ScGeH (No. 63) by isotropic Eliashberg theory in PBEsol -> superconducting critical temperature T_c from the isotropic Eliashberg equations 0.3 K
Ta(TeO3)2Cl (P-1) by r²SCAN+rVV10 -> calculated E_gap 3.3 eV
As2O3 (No. 7) by r²SCAN+rVV10 -> E_f -1.3 eV/atom; vs observed: As2O3 (claudetite, P21/c): formation enthalpy -157.2 kcal/mol, or -1.363 eV/atom
NdTiO2N (No. 14), spin polarization neglected by r2SCAN -> density 6.57 g/cm^3, Fermi-level density of states 0.016 per eV per atom